Computed values

AgIn4Mg5 [P4/mmm], (110) surface plane, 4.6 Å thick layer / DFT (LDA) / work function: 3.71 eV
Al2BiO8Sb [Cmmm], (100) surface plane, 9.6 Å thick layer / DFT-PBEsol / work function: 6.93 eV
CGaTi3 [P4/mbm], (101) surface plane, 11.8 Å thick layer / DFT-PBEsol / work function: 3.47 eV
STeY2 [R3m], (11-20) surface plane, 7.9 Å thick layer / DFT-PBEsol / work function: 3.24 eV
IrNiY2 [Fm-3m], (110) surface plane, 7.1 Å thick layer / DFT (r2SCAN) / work function: 3.46 eV
S2Sc6SeTe3 [C2/m], (010) surface plane, 11.6 Å thick layer / r2SCAN+SOC / work function: 3.09 eV
Ag5Pt [P-62m], (10-10) surface plane, 4.3 Å thick layer / hybrid DFT (HSE06) (remark: doubtful) / work function: 4.31 eV
IrY5Zn4 [P4/mmm], (110) surface plane, 9.9 Å thick layer / HSE12 / work function: 3.48 eV
Pd3Sc2Sn2 [R3m], (11-20) surface plane, 9.1 Å thick layer / DFT (r2SCAN) / work function: 3.97 eV
Zr3O, (11-20) film, about 11 Å thick, with Ti for the outermost Zr / HISS (remark: doubtful: this k-mesh is coarse for a metal) / work function: 2.89 eV
GeI6Mn2, neutral Mn-site vacancy (V_{Mn}) in a sheet, 36 atoms per supercell / r2SCAN+rVV10 (remark: not the ground state) / work function: 6.04 eV
FeSi2Ti2 [C2/m], (010) surface plane, 3.7 Å thick layer / DFT (LDA) / work function: 4.64 eV
Au8Cu2Mn, (110)-cut slab, around 8 Å in thickness, indices relative to the ordered structure's axes, outermost Au exchanged for Hg / DFT (r2SCAN) / work function: 4.66 eV
SbSiV [P4/nmm], (100) surface plane, 5.3 Å thick layer / hybrid DFT (HSE06) (remark: doubtful) / work function: 4.16 eV
Co2Sc3Zr2 [C2/m], (001) surface plane, 22.3 Å thick layer / DFT-PBEsol / work function: 2.77 eV
Cu5Mg4Zn [P4/mmm], (110) surface plane, 8.7 Å thick layer / hybrid DFT (HSE06) / work function: 3.87 eV